GaN (P63mc) with Si on 2.08% of the N sites (9.2×10²⁰ cm⁻³), periodic array of neutral dopants, at the undoped r2SCAN lattice, no spin-orbit coupling | DFT (r2SCAN) (remark: not checked against measurements; the valence band edge is ill-defined) | calculated mean energy of the majority-spin impurity band in the gap (above the valence band edge): 0.59 eV | calculated bottom of the majority-spin impurity band in the gap (above the valence band edge): 0.46 eV | calculated top of the majority-spin impurity band in the gap (above the valence band edge): 0.65 eV | filling of the majority-spin impurity band in the gap: 100 % | share on Si of the majority-spin impurity band in the gap: 21 % | share on Si's neighbors of the majority-spin impurity band in the gap: 25 %
N-substituted 4H-SiC (P63mc, 6.25% of Si atoms replaced, dopant density 3.0×10²¹ cm⁻³), periodic array of neutral dopants, site beside 4 C (quasi-cubic), at the undoped r2SCAN lattice, site symmetry m, no spin-orbit coupling | TASK on r²SCAN geometries (remark: not checked against measurements; another form is close in energy, and other methods may prefer it; the valence band edge is ill-defined) | calculated mean energy of the majority-spin impurity band in the gap (above the valence band edge): 0.84 eV | calculated bottom of the majority-spin impurity band in the gap (above the valence band edge): 0.53 eV | calculated top of the majority-spin impurity band in the gap (above the valence band edge): 1.13 eV | filling of the majority-spin impurity band in the gap: 100 % | share on N of the majority-spin impurity band in the gap: 32 % | share on N's neighbors of the majority-spin impurity band in the gap: 36 %
3C-SiC (F-43m) with Ga on 0.926% of the C sites (4.5×10²⁰ cm⁻³), periodic array of neutral dopants, at the undoped r2SCAN lattice, no spin-orbit coupling | TASK on r²SCAN geometries (remark: not checked against measurements) | calculated mean energy of the majority-spin impurity band in the gap (above the valence band edge): 0.87 eV | calculated bottom of the majority-spin impurity band in the gap (above the valence band edge): 0.80 eV | calculated top of the majority-spin impurity band in the gap (above the valence band edge): 0.94 eV | filling of the majority-spin impurity band in the gap: 100 % | share on Ga of the majority-spin impurity band in the gap: 29 % | share on Ga's neighbors of the majority-spin impurity band in the gap: 23 %
P-4m2 Si3Ge doped with 1.5×10²¹ cm⁻³ N (12.5% of the Ge sites), ordered alloy, periodic array of neutral dopants, at the undoped r2SCAN lattice, site symmetry m, no spin-orbit coupling | LAK on r²SCAN geometries (remark: not checked against measurements; another form is close in energy, and other methods may prefer it) | calculated mean energy of the majority-spin impurity band in the gap (above the valence band edge): 0.08 eV | calculated bottom of the majority-spin impurity band in the gap (above the valence band edge): -0.13 eV | calculated top of the majority-spin impurity band in the gap (above the valence band edge): 0.20 eV | filling of the majority-spin impurity band in the gap: 100 % | share on N of the majority-spin impurity band in the gap: 12 % | share on N's neighbors of the majority-spin impurity band in the gap: 36 %
S-site-doped 2H-WS2 (P63/mmc) with an atomic ratio Cl/(S + Cl) of 1.56% (5.7×10²⁰ cm⁻³), bulk layered crystal, periodic array of neutral dopants, at the undoped r2SCAN+rVV10 lattice, no spin-orbit coupling | TASK on r²SCAN+rVV10 geometries (remark: not checked against measurements; its carriers are neither clearly free nor bound) | calculated mean energy of the majority-spin impurity band in the gap (above the valence band edge): 1.28 eV | calculated bottom of the majority-spin impurity band in the gap (above the valence band edge): 1.13 eV | calculated top of the majority-spin impurity band in the gap (above the valence band edge): 1.41 eV | filling of the majority-spin impurity band in the gap: 67 % | share on Cl of the majority-spin impurity band in the gap: 7 % | share on Cl's neighbors of the majority-spin impurity band in the gap: 53 %
Mo-site-doped 2H-MoTe2 (P63/mmc) with an atomic ratio Re/(Mo + Re) of 4.17% (5.4×10²⁰ cm⁻³), bulk layered crystal, periodic array of neutral dopants, at the undoped r2SCAN+rVV10 lattice, site symmetry mm2, no spin-orbit coupling | r²SCAN on r²SCAN+rVV10 geometries (remark: not checked against measurements; another form is close in energy, and other methods may prefer it) | calculated mean energy of the majority-spin impurity band in the gap (above the valence band edge): 0.51 eV | calculated bottom of the majority-spin impurity band in the gap (above the valence band edge): 0.35 eV | calculated top of the majority-spin impurity band in the gap (above the valence band edge): 0.58 eV | filling of the majority-spin impurity band in the gap: 100 % | share on Re of the majority-spin impurity band in the gap: 26 % | share on Re's neighbors of the majority-spin impurity band in the gap: 11 %
In-substituted 4H-SiC (P63mc, 2.08% of C atoms replaced, dopant density 1.0×10²¹ cm⁻³), periodic array of neutral dopants, site beside 4 Si (hexagonal), at the undoped r2SCAN lattice, site symmetry 3m, no spin-orbit coupling | DFT (r2SCAN) (remark: not checked against measurements; another form is close in energy, and other methods may prefer it) | calculated mean energy of the majority-spin impurity band in the gap (above the valence band edge): 1.28 eV | calculated bottom of the majority-spin impurity band in the gap (above the valence band edge): 1.15 eV | calculated top of the majority-spin impurity band in the gap (above the valence band edge): 1.41 eV | filling of the majority-spin impurity band in the gap: 100 % | share on In of the majority-spin impurity band in the gap: 31 % | share on In's neighbors of the majority-spin impurity band in the gap: 25 %
heavily tungsten-doped β-Ga2O3 (C2/m) with dopants occupying 4.17% of the gallium sites (1.6×10²¹ atoms/cm³), periodic array of neutral dopants, site beside 6 O, at the undoped r2SCAN lattice, site symmetry m, no spin-orbit coupling | DFT (r2SCAN) (remark: not checked against measurements; dopant states pin the Fermi level, so the carrier count is an estimate) | calculated mean energy of the majority-spin impurity band in the gap (above the valence band edge): 2.91 eV | calculated bottom of the majority-spin impurity band in the gap (above the valence band edge): 2.83 eV | calculated top of the majority-spin impurity band in the gap (above the valence band edge): 2.95 eV | filling of the majority-spin impurity band in the gap: 100 % | share on W of the majority-spin impurity band in the gap: 79 % | share on W's neighbors of the majority-spin impurity band in the gap: 9 %
β-Ga2O3 (C2/m) with Ta on 8.33% of the Ga sites (3.2×10²¹ cm⁻³), periodic array of neutral dopants, site beside 6 O, at the undoped r2SCAN lattice, no spin-orbit coupling | HSE06 on r²SCAN geometries (remark: not checked against measurements; dopant states pin the Fermi level, so the carrier count is an estimate) | calculated mean energy of the majority-spin impurity band in the gap (above the valence band edge): 4.04 eV | calculated bottom of the majority-spin impurity band in the gap (above the valence band edge): 3.78 eV | calculated top of the majority-spin impurity band in the gap (above the valence band edge): 4.14 eV | filling of the majority-spin impurity band in the gap: 100 % | share on Ta of the majority-spin impurity band in the gap: 78 % | share on Ta's neighbors of the majority-spin impurity band in the gap: 10 %
3C-SiC (F-43m) at a substitutional Al doping level of 4.5×10²⁰/cm³ (0.926% of C sites), periodic array of neutral dopants, at the undoped r2SCAN lattice, no spin-orbit coupling | TASK on r²SCAN geometries (remark: not checked against measurements) | calculated mean energy of the majority-spin impurity band in the gap (above the valence band edge): 1.01 eV | calculated bottom of the majority-spin impurity band in the gap (above the valence band edge): 0.95 eV | calculated top of the majority-spin impurity band in the gap (above the valence band edge): 1.07 eV | filling of the majority-spin impurity band in the gap: 100 % | share on Al of the majority-spin impurity band in the gap: 19 % | share on Al's neighbors of the majority-spin impurity band in the gap: 29 %
3C-SiC (F-43m) with B on 3.12% of the C sites (1.5×10²¹ cm⁻³), periodic array of neutral dopants, at the undoped r2SCAN lattice, no spin-orbit coupling | TASK on r²SCAN geometries (remark: not checked against measurements; its carriers are neither clearly free nor bound; the valence band edge is ill-defined) | calculated mean energy of the majority-spin impurity band in the gap (above the valence band edge): 0.10 eV | calculated bottom of the majority-spin impurity band in the gap (above the valence band edge): -0.11 eV | calculated top of the majority-spin impurity band in the gap (above the valence band edge): 0.25 eV | filling of the majority-spin impurity band in the gap: 89 % | share on B of the majority-spin impurity band in the gap: 14 % | share on B's neighbors of the majority-spin impurity band in the gap: 14 %
SnO2 (P42/mnm) with Bi on 4.17% of the Sn sites (1.1×10²¹ cm⁻³), periodic array of neutral dopants, at the undoped r2SCAN lattice, no spin-orbit coupling | LAK on r²SCAN geometries (remark: not checked against measurements; its carriers are neither clearly free nor bound) | calculated mean energy of the majority-spin impurity band in the gap (above the valence band edge): 1.43 eV | calculated bottom of the majority-spin impurity band in the gap (above the valence band edge): 1.12 eV | calculated top of the majority-spin impurity band in the gap (above the valence band edge): 1.51 eV | filling of the majority-spin impurity band in the gap: 100 % | share on Bi of the majority-spin impurity band in the gap: 31 % | share on Bi's neighbors of the majority-spin impurity band in the gap: 49 %
SnO2 (P42/mnm) with a substitutional bismuth concentration of 1.7×10²¹ cm⁻³ (6.25% of the tin positions), periodic array of neutral dopants, at the undoped r2SCAN lattice, no spin-orbit coupling | DFT (r2SCAN) (remark: not checked against measurements; its carriers are neither clearly free nor bound) | calculated mean energy of the majority-spin impurity band in the gap (above the valence band edge): 1.46 eV | calculated bottom of the majority-spin impurity band in the gap (above the valence band edge): 0.86 eV | calculated top of the majority-spin impurity band in the gap (above the valence band edge): 1.61 eV | filling of the majority-spin impurity band in the gap: 89 % | share on Bi of the majority-spin impurity band in the gap: 31 % | share on Bi's neighbors of the majority-spin impurity band in the gap: 48 %
Ga-substituted 4H-SiC (P63mc, 2.08% of C atoms replaced, dopant density 1.0×10²¹ cm⁻³), periodic array of neutral dopants, site beside 4 Si (hexagonal), at the undoped r2SCAN lattice, site symmetry 3m, no spin-orbit coupling | DFT (r2SCAN) (remark: not checked against measurements; another form is close in energy, and other methods may prefer it; the valence band edge is ill-defined) | calculated mean energy of the majority-spin impurity band in the gap (above the valence band edge): 0.66 eV | calculated bottom of the majority-spin impurity band in the gap (above the valence band edge): 0.57 eV | calculated top of the majority-spin impurity band in the gap (above the valence band edge): 0.77 eV | filling of the majority-spin impurity band in the gap: 100 % | share on Ga of the majority-spin impurity band in the gap: 29 % | share on Ga's neighbors of the majority-spin impurity band in the gap: 23 %
Ia-3 phase of In2O3 in which molybdenum substitutes for 6.25% of the indium atoms (1.9×10²¹ dopants per cm³), periodic array of neutral dopants, site beside 6 O, at the undoped r2SCAN lattice, site symmetry -3, no spin-orbit coupling | TASK on r²SCAN geometries (remark: not checked against measurements; another form is close in energy, and other methods may prefer it) | calculated mean energy of the majority-spin impurity band in the gap (above the valence band edge): 2.50 eV | calculated bottom of the majority-spin impurity band in the gap (above the valence band edge): 2.48 eV | calculated top of the majority-spin impurity band in the gap (above the valence band edge): 2.52 eV | filling of the majority-spin impurity band in the gap: 100 % | share on Mo of the majority-spin impurity band in the gap: 78 % | share on Mo's neighbors of the majority-spin impurity band in the gap: 11 %
3C-SiC (F-43m) at a substitutional B doping level of 4.5×10²⁰/cm³ (0.926% of C sites), periodic array of neutral dopants, at the undoped r2SCAN lattice, no spin-orbit coupling | DFT (r2SCAN) (remark: not checked against measurements; its carriers are neither clearly free nor bound; the valence band edge is ill-defined) | calculated mean energy of the majority-spin impurity band in the gap (above the valence band edge): 0.09 eV | calculated bottom of the majority-spin impurity band in the gap (above the valence band edge): 0.05 eV | calculated top of the majority-spin impurity band in the gap (above the valence band edge): 0.14 eV | filling of the majority-spin impurity band in the gap: 89 % | share on B of the majority-spin impurity band in the gap: 12 % | share on B's neighbors of the majority-spin impurity band in the gap: 11 %
GaN (space group P6_3mc) doped with 6.1×10²⁰ cm⁻³ of Ge replacing 1.39% of the N atoms, periodic array of neutral dopants, at the undoped r2SCAN lattice, no spin-orbit coupling | LAK on r²SCAN geometries (remark: not checked against measurements) | calculated mean energy of the majority-spin impurity band in the gap (above the valence band edge): 0.75 eV | calculated bottom of the majority-spin impurity band in the gap (above the valence band edge): 0.65 eV | calculated top of the majority-spin impurity band in the gap (above the valence band edge): 0.81 eV | filling of the majority-spin impurity band in the gap: 100 % | share on Ge of the majority-spin impurity band in the gap: 29 % | share on Ge's neighbors of the majority-spin impurity band in the gap: 23 %
Al-substituted 4H-SiC (P63mc, 2.08% of C atoms replaced, dopant density 1.0×10²¹ cm⁻³), periodic array of neutral dopants, site beside 4 Si (hexagonal), at the undoped r2SCAN lattice, site symmetry 3m, no spin-orbit coupling | LAK on r²SCAN geometries (remark: not checked against measurements; another form is close in energy, and other methods may prefer it; the valence band edge is ill-defined) | calculated mean energy of the majority-spin impurity band in the gap (above the valence band edge): 0.87 eV | calculated bottom of the majority-spin impurity band in the gap (above the valence band edge): 0.78 eV | calculated top of the majority-spin impurity band in the gap (above the valence band edge): 0.96 eV | filling of the majority-spin impurity band in the gap: 100 % | share on Al of the majority-spin impurity band in the gap: 20 % | share on Al's neighbors of the majority-spin impurity band in the gap: 30 %
2H-MoSe2 (space group P63/mmc) doped with 2.0×10²¹ cm⁻³ chlorine occupying 6.25% of the selenium sites, bulk layered crystal, periodic array of neutral dopants, at the undoped r2SCAN+rVV10 lattice, no spin-orbit coupling | r²SCAN on r²SCAN+rVV10 geometries (remark: not checked against measurements) | calculated mean energy of the majority-spin impurity band in the gap (above the valence band edge): 0.90 eV | calculated bottom of the majority-spin impurity band in the gap (above the valence band edge): 0.55 eV | calculated top of the majority-spin impurity band in the gap (above the valence band edge): 1.33 eV | filling of the majority-spin impurity band in the gap: 77 % | share on Cl of the majority-spin impurity band in the gap: 7 % | share on Cl's neighbors of the majority-spin impurity band in the gap: 79 %
Fd-3m diamond containing 1.4×10²¹ cm⁻³ of substitutional N (0.781% of all C sites), periodic array of neutral dopants, at the undoped r2SCAN lattice, site symmetry 3m, no spin-orbit coupling | TASK on r²SCAN geometries (remark: not checked against measurements) | calculated mean energy of the majority-spin impurity band in the gap (above the valence band edge): 2.18 eV | calculated bottom of the majority-spin impurity band in the gap (above the valence band edge): 1.90 eV | calculated top of the majority-spin impurity band in the gap (above the valence band edge): 2.35 eV | filling of the majority-spin impurity band in the gap: 100 % | share on N of the majority-spin impurity band in the gap: 26 % | share on N's neighbors of the majority-spin impurity band in the gap: 46 %
B-substituted 4H-SiC (P63mc, 2.78% of C atoms replaced, dopant density 1.3×10²¹ cm⁻³), periodic array of neutral dopants, site beside 4 Si (quasi-cubic), at the undoped r2SCAN lattice, site symmetry 3m, no spin-orbit coupling | DFT (r2SCAN) (remark: not checked against measurements; another form is close in energy, and other methods may prefer it; its carriers are neither clearly free nor bound; the valence band edge is ill-defined) | calculated mean energy of the majority-spin impurity band in the gap (above the valence band edge): 0.07 eV | calculated bottom of the majority-spin impurity band in the gap (above the valence band edge): -0.29 eV | calculated top of the majority-spin impurity band in the gap (above the valence band edge): 0.29 eV | filling of the majority-spin impurity band in the gap: 77 % | share on B of the majority-spin impurity band in the gap: 17 % | share on B's neighbors of the majority-spin impurity band in the gap: 16 %
GaN (space group P6_3mc) doped with 6.1×10²⁰ cm⁻³ of Si replacing 1.39% of the N atoms, periodic array of neutral dopants, at the undoped r2SCAN lattice, no spin-orbit coupling | TASK on r²SCAN geometries (remark: not checked against measurements) | calculated mean energy of the majority-spin impurity band in the gap (above the valence band edge): 0.69 eV | calculated bottom of the majority-spin impurity band in the gap (above the valence band edge): 0.60 eV | calculated top of the majority-spin impurity band in the gap (above the valence band edge): 0.77 eV | filling of the majority-spin impurity band in the gap: 100 % | share on Si of the majority-spin impurity band in the gap: 21 % | share on Si's neighbors of the majority-spin impurity band in the gap: 24 %
W-site-doped 2H-WSe2 (P63/mmc) with an atomic ratio Re/(W + Re) of 4.17% (6.7×10²⁰ cm⁻³), bulk layered crystal, periodic array of neutral dopants, at the undoped r2SCAN+rVV10 lattice, site symmetry mm2, no spin-orbit coupling | LAK on r²SCAN+rVV10 geometries (remark: not checked against measurements; another form is close in energy, and other methods may prefer it) | calculated mean energy of the majority-spin impurity band in the gap (above the valence band edge): 0.75 eV | calculated bottom of the majority-spin impurity band in the gap (above the valence band edge): 0.55 eV | calculated top of the majority-spin impurity band in the gap (above the valence band edge): 0.84 eV | filling of the majority-spin impurity band in the gap: 100 % | share on Re of the majority-spin impurity band in the gap: 31 % | share on Re's neighbors of the majority-spin impurity band in the gap: 14 %